Calculated properties

At the HSE06-D3(BJ)//r2SCAN+rVV10 level, the etch step (*O)3Si(OH) + HF(g) + NH3(g) → (*O)2SiF(OH) + *OH + NH3(g) (HF breaking the Si-O back bond, with NH3 as the proton's relay) on amorphous SiO2 with 1.4 free OH per nm² (at the Si that starts bonded to O at 1.62, O at 1.64, O at 1.64 and O at 1.66 Å, whose 1.66 Å bond breaks, 1.45 nm² cell) (remark: r2SCAN+rVV10 missed its lab check on barriers; a higher saddle may lie on the way; one patch of a glass that a learned potential made; one site of one small amorphous model; the barrier may be largely the molecule's release from another site; the saddle may be that of another motion; the surface is metastable, as it has a lower form) shows an activation barrier (from the adsorbed state) of 1.26 eV, a transition-state energy (relative to the separated reactants) of -0.79 eV and a reverse barrier (from the adsorbed products) of 2.08 eV.